DFT results

Task: estimate the r2SCAN meta-GGA result for Sc4N3H (Pm-3m).
Answer: magnetic moment 0.0 μB per atom

Q: What does r2SCAN+rVV10 give for ZrHfGeBr2 (P3m1)?
A: The magnetic moment is 0.0 μB per atom.

Task: estimate the r2SCAN meta-GGA result for Rb2W4O13 (P2).
Answer: magnetic moment 0.0 μB per atom

Q: What does r2SCAN+rVV10 give for AgLi15S8 (F-43m)?
A: The magnetic moment is 0.0 μB per atom.

Q: What does r2SCAN+rVV10 give for BaAlI7 (P-421m)?
A: The magnetic moment is 0.0 μB per atom.

Q: What does r2SCAN meta-GGA give for Tc3Ru (Pm-3m)?
A: The magnetic moment is 0.0 μB per atom.

Task: estimate the r2SCAN+D4 result for 2H-WTe2.
Answer: magnetic moment 0.0 μB per atom

Task: estimate the r2SCAN meta-GGA result for ZrP2 (Pnma).
Answer: magnetic moment 0.0 μB per atom

Task: estimate the HSE06 hybrid DFT result for GaZn2CuS4 (I-4).
Answer: magnetic moment 0.0 μB per atom

Task: estimate the r2SCAN meta-GGA result for Sr14C38P7 (P-3).
Answer: magnetic moment 0.0 μB per atom

Task: estimate the r2SCAN+rVV10 result for InLiI2 (P6_3/mmc).
Answer: magnetic moment 0.0 μB per atom

Task: estimate the r2SCAN+rVV10 result for LiCaSb (F-43m).
Answer: magnetic moment 0.0 μB per atom

Q: What does optB86b-vdW give for WTaN (P4/nmm)?
A: The magnetic moment is 0.0 μB per atom.

Task: estimate the r2SCAN meta-GGA result for BaSrTi2O6 (Pmm2).
Answer: magnetic moment 0.0 μB per atom

Q: What does r2SCAN meta-GGA give for Sn3O4 (P2_1/c)?
A: The magnetic moment is 0.0 μB per atom.

Q: What does r2SCAN meta-GGA give for W2Nb3K3O15 (Cmm2)?
A: The magnetic moment is 0.0 μB per atom.

Task: estimate the r2SCAN meta-GGA result for MgGa2SiN4 (I-42m).
Answer: magnetic moment 0.0 μB per atom

Task: estimate the r2SCAN+D4 result for Hg2AsCl (P2/m).
Answer: magnetic moment 0.0 μB per atom

Q: What does r2SCAN+rVV10 give for SrAs2O6 (P-31m)?
A: The magnetic moment is 0.0 μB per atom.

Q: What does DFT (PBE) give for La3SrTe2 (I4mm)?
A: The magnetic moment is 0.0 μB per atom.

Q: What does r2SCAN+rVV10 give for Cs2GeI3Cl (Imm2)?
A: The magnetic moment is 0.0 μB per atom.

Q: What does rev-vdW-DF2 give for HfBr (R-3m)?
A: The magnetic moment is 0.0 μB per atom.

Task: estimate the DFT-LDA result for CdBa2Li (Fm-3m).
Answer: magnetic moment 0.0 μB per atom

Task: estimate the r2SCAN+rVV10 result for Cs3Pb2I2Cl5 (I4/mmm).
Answer: magnetic moment 0.0 μB per atom